When AlScN2 (space group P4/nmm) is calculated with r2SCAN (remark: without LO-TO splitting), the top optical phonon is 803 cm⁻¹.
When LaReSi2 (space group Cmcm) is calculated with PBEsol (remark: without LO-TO splitting), the top optical phonon is 404 cm⁻¹.
When In3MgBa2 (space group Cm) (+1.5% (001) biaxial strain) is calculated with SevenNet-l3i5 (machine-learned potential) (remark: without LO-TO splitting), the top optical phonon is 182 cm⁻¹.
We ran LDA on CsTl2I3 (space group P-3m1) (remark: without LO-TO splitting) and found that its top optical phonon is 94 cm⁻¹.
When Cu2SrSiSSe3 (space group P1) is calculated with PBEsol (remark: without LO-TO splitting), the top optical phonon is 462 cm⁻¹.
We ran PBEsol on Zn3CdMg2Te6 (space group P3m1) ((0001) biaxial strain, ε∥ = +2.4%, ε⊥ = 0) (remark: without LO-TO splitting) and found that its top optical phonon is 270 cm⁻¹.
When wolframite-type magnesium molybdate is calculated with vdW-DF3-opt2 (remark: without LO-TO splitting), the top optical phonon is 878 cm⁻¹.
When Ag3Zn3Pt2La4 (space group Fmm2) is calculated with r2SCAN (remark: without LO-TO splitting), the top optical phonon is 189 cm⁻¹.
When GaInSb2 (space group P-4m2) ([110], [001] shear strain component = +3.6%) is calculated with r2SCAN (remark: without LO-TO splitting), the top optical phonon is 212 cm⁻¹.
When MgLu2HfO6 (space group R-3) is calculated with MACE-MPA-0 (machine-learned potential) (remark: without LO-TO splitting), the top optical phonon is 648 cm⁻¹.
When AlGa3PAs3 (space group Pmm2) (+0.75% [010] uniaxial strain) is calculated with r2SCAN (remark: without LO-TO splitting), the top optical phonon is 416 cm⁻¹.
When Ga2PtRhTi2 (space group P-6m2) (+0.8% (0001) biaxial strain) is calculated with SevenNet-l3i5 (machine-learned potential) (remark: without LO-TO splitting), the top optical phonon is 227 cm⁻¹.
We ran LDA on Al5Mn (space group P-62m) ((0001) biaxial strain, ε∥ = +1.5%, ε⊥ = 0) (remark: without LO-TO splitting) and found that its top optical phonon is 412 cm⁻¹.
When RhIrSrO6 (space group P312) is calculated with LDA (remark: doubtful; without LO-TO splitting), the top optical phonon is 693 cm⁻¹.
When Al5P2As2Sb (space group R3m) (at 3 GPa) is calculated with MACE-MPA-0 (machine-learned potential) (remark: without LO-TO splitting), the top optical phonon is 459 cm⁻¹.
When MgZn4SSe4 (space group I-4m2) (+2% uniaxial strain along [001]) is calculated with HSE06 (remark: without LO-TO splitting), the top optical phonon is 346 cm⁻¹.
When KAlTe2 (space group I-42d) is calculated with PET-OMAD-S+D3(BJ) (machine-learned potential) (remark: doubtful: it relaxed to a cell whose proportions differ from the given one's by over 8%; without LO-TO splitting), the top optical phonon is 346 cm⁻¹.
We ran HSE06 on rhombohedral bismuth iron oxide (-1.5% [0001] uniaxial strain) (remark: without LO-TO splitting) and found that its top optical phonon is 677 cm⁻¹. Measurements on unstrained BiFeO3 (R3c) find a highest zone-centre phonon of 598.84 cm⁻¹ (E mode, highest Raman-active mode).
We ran r²SCAN+D3(BJ) on PtTa2S4Se2 (space group C2/m) (remark: without LO-TO splitting) and found that its top optical phonon is 377 cm⁻¹.
We ran PBEsol on CdZnS2 (space group P-4m2) (remark: without LO-TO splitting) and found that its top optical phonon is 307 cm⁻¹.
When BaSrNb2O6 (space group Fm-3m) is calculated with PET-OMat-S (machine-learned potential) (remark: without LO-TO splitting), the top optical phonon is 727 cm⁻¹.
We ran rVV10 on CuAgAl2C2O2Cl8 (space group P1) (-1.5% uniaxial strain along [010]) (remark: without LO-TO splitting) and found that its top optical phonon is 2111 cm⁻¹.
We ran vdW-DF on HgPd3 (space group I4/mmm) (remark: without LO-TO splitting) and found that its top optical phonon is 170 cm⁻¹.
We ran PBEsol on MgCa2NSb (space group P4/mmm) (remark: without LO-TO splitting) and found that its top optical phonon is 451 cm⁻¹.